Calculated properties

Within v2-sregTM, RuNiAl2 (space group P4/mmm) (+3% biaxial strain in the (100) plane) is found to have a density of electronic states g(E) within roughly 0.2 eV on either side of the Fermi level of 0.236 states/eV per atom and a mean Fermi velocity ⟨vF⟩ of 6.055 10⁵ m/s.
AlRuMo (space group P-6m2, #187) was studied in OFR2, where its density of electronic states g(E) within roughly 0.2 eV on either side of the Fermi level equals 0.661 states/eV per atom and its mean Fermi velocity ⟨vF⟩ equals 4.820 10⁵ m/s.
Within DFT-LDA, Sc2Ag2Cu2MgIn (space group P-4m2) (on the lattice of Sc2Ag2Cu2InGa) is found to have a density of electronic states g(E) within roughly 0.2 eV on either side of the Fermi level of 0.514 states/eV per atom.
Within r²SCAN+rVV10, NiPdCo2Ru4 (space group Amm2, #38) is found to have a density of electronic states g(E) within roughly 0.2 eV on either side of the Fermi level of 0.980 states/eV per atom, a spin polarization near EF of 8.90 % and a maximum site-projected spin moment of 1.849 μB.
Ge3Si4C3 (space group Cm) (at 16 GPa) was studied in MN15-L (remark: doubtful: the k-mesh, or the interpolation on it, may be too coarse), where its density of electronic states g(E) within roughly 0.2 eV on either side of the Fermi level equals 0.112 states/eV per atom.
Within r²SCAN, Cu5AgRu2 (space group P3m1, #156) (+1.5% [0001] uniaxial strain) is found to have a density of electronic states g(E) within roughly 0.2 eV on either side of the Fermi level of 0.740 states/eV per atom, an E_strain of 1.892 meV atom⁻¹ and a tension-positive uniaxial stress of 3.266 GPa.
Within optB86b-vdW, MoPt5 (space group P4/mmm) is found to have a density of electronic states g(E) within roughly 0.2 eV on either side of the Fermi level of 1.202 states/eV per atom.
Within vdW-DF2, MgSc4Ag2Zn (space group R-3m) is found to have a density of electronic states g(E) within roughly 0.2 eV on either side of the Fermi level of 1.344 states/eV per atom.
Within vdW-DF3-opt2, BiAu5Ba2Sb2 (space group P-4m2, #115) is found to have a density of electronic states g(E) within roughly 0.2 eV on either side of the Fermi level of 0.404 states/eV per atom.
CuInSb (space group F-43m, #216) was studied in r²SCAN, where its density of electronic states g(E) within roughly 0.2 eV on either side of the Fermi level equals 0.394 states/eV per atom, its GH equals 13.55 GPa, its VRH-averaged elastic modulus E equals 38.27 GPa, its elastic stiffness c11 equals 109.6 GPa, its elastic stiffness c12 equals 54.30 GPa and its elastic stiffness c44 equals 8.04 GPa.
TaTiCu (space group P4/nmm) was studied in r²SCAN, where its density of electronic states g(E) within roughly 0.2 eV on either side of the Fermi level equals 0.786 states/eV per atom.
Within r²SCAN, Pd3V (space group Pm-3m, #221) (+1.5% [001] uniaxial strain) (remark: doubtful: the cells may be in different spin or electronic states, so their differences needn't come from the stated change) is found to have a density of electronic states g(E) within roughly 0.2 eV on either side of the Fermi level of 1.102 states/eV per atom, a mean Fermi velocity ⟨vF⟩ of 2.346 10⁵ m/s, a spin polarization near EF of 77.69 %, a maximum site-projected spin moment of 1.663 μB, an E_strain of -0.169 meV atom⁻¹ and a tension-positive uniaxial stress of 1.591 GPa.
TiBrI2 (space group Ama2, #40) was studied in PBEsol+SOC (remark: doubtful: the k-mesh, or the interpolation on it, may be too coarse), where its density of electronic states g(E) within roughly 0.2 eV on either side of the Fermi level equals 1.165 states/eV per atom and its maximum site-projected spin moment equals 0.446 μB.
Within r²SCAN, ZnNi2Co (space group P4/mmm, #123) is found to have a density of electronic states g(E) within roughly 0.2 eV on either side of the Fermi level of 0.658 states/eV per atom, a mean Fermi velocity ⟨vF⟩ of 3.742 10⁵ m/s, a spin polarization near EF of -56.90 % and a maximum site-projected spin moment of 2.020 μB.
Within rSCAN, PbCo2Mn (space group Fm-3m, #225) is found to have a density of electronic states g(E) within roughly 0.2 eV on either side of the Fermi level of 0.568 states/eV per atom, a mean Fermi velocity ⟨vF⟩ of 4.290 10⁵ m/s, a spin polarization near EF of -13.74 % and a maximum site-projected spin moment of 3.555 μB.
Within GGA-PBEsol, YIr2Si2 (space group P4/nmm) (-1.2% uniaxial strain along [001]) is found to have a density of electronic states g(E) within roughly 0.2 eV on either side of the Fermi level of 0.484 states/eV per atom, an E_strain of 1.408 meV atom⁻¹ and a tension-positive uniaxial stress of -2.281 GPa.
ordered NiZr0.5Ti0.5 (space group C2/m, #12) (under an applied pressure of 2.5 GPa) was studied in DFT-LDA, where its density of electronic states g(E) within roughly 0.2 eV on either side of the Fermi level equals 0.658 states/eV per atom.
Cr2CdC (space group R3m) (on the lattice of Cr2AlC) was studied in DFT-LDA, where its density of electronic states g(E) within roughly 0.2 eV on either side of the Fermi level equals 0.985 states/eV per atom and its mean Fermi velocity ⟨vF⟩ equals 2.196 10⁵ m/s.
GaHgGd (space group P6_3/mmc, #194) (+2% [1-100] uniaxial strain) was studied in GGA-PBEsol, where its density of electronic states g(E) within roughly 0.2 eV on either side of the Fermi level equals 0.620 states/eV per atom, its spin polarization near EF equals -22.75 %, its maximum site-projected spin moment equals 6.895 μB, its E_strain equals 3.144 meV atom⁻¹ and its tension-positive uniaxial stress equals 2.371 GPa.
FeSn8 (space group P-62m) was studied in r²SCAN+rVV10, where its density of electronic states g(E) within roughly 0.2 eV on either side of the Fermi level equals 0.616 states/eV per atom.
ordered Zr0.5Ti1.5Si (space group Fmm2, #42) was studied in r²SCAN, where its density of electronic states g(E) within roughly 0.2 eV on either side of the Fermi level equals 0.468 states/eV per atom.
ScLu2O2 (space group I4/mmm, #139) was studied in GGA-PBEsol, where its density of electronic states g(E) within roughly 0.2 eV on either side of the Fermi level equals 0.896 states/eV per atom, its GH equals 30.56 GPa, its VRH-averaged elastic modulus E equals 77.82 GPa, its elastic stiffness c11 equals 118.7 GPa, its elastic stiffness c12 equals 51.62 GPa and its elastic stiffness c13 equals 27.02 GPa.
FeNb6Sb2 (space group P-62m, #189) was studied in r²SCAN+rVV10, where its density of electronic states g(E) within roughly 0.2 eV on either side of the Fermi level equals 0.655 states/eV per atom.
Mo4TiGe3 (space group I4/mmm, #139) (lattice fixed to that of TiRu4Ge3) was studied in BEEF-vdW, where its density of electronic states g(E) within roughly 0.2 eV on either side of the Fermi level equals 0.943 states/eV per atom.